First-principles data

PBEsol gives tetragonal GeMgP$_2$ (I$\bar{4}$2d) (+2.4% uniaxial strain along [001]) an average volume per atom of 22.1 A^3/atom.